Formula & Theory & Remark & Result \\
\hline
BaO-terminated cubic perovskite-structured BaZrO3(001)–V(110) interface & r2SCAN+rVV10 with HSE06 band edges & - & n-type barrier height 0.52 eV \\
PtZn on CdS(0001) & r2SCAN with HSE06 band edges & this method failed its lab check & n-type barrier height 0.31 eV; p-type barrier height 1.86 eV \\
Mg-terminated cubic perovskite-structured KMgF3(001)–CuZn(110) interface & r2SCAN+rVV10 with HSE06 band edges & - & n-type barrier height 4.83 eV \\
a-Ga0.6Zr0.4O1.7–GaN interface & r2SCAN with hybrid band edges & a learned potential made the glass; this method failed a lab check: barrier for electrons & electron tunneling barrier 1.119 eV \\